First-principles data

Compound & Space group & Method & net magnetization [μB/atom] \\
\hline
PbBaF4 & P4/mmm & hybrid DFT (HSE06) & 0.00 \\